Calculated properties

When Y<sub>3</sub>Tl [Pm-3m] is calculated with PBEsol+SOC, the theoretical band gap is 0.0 eV.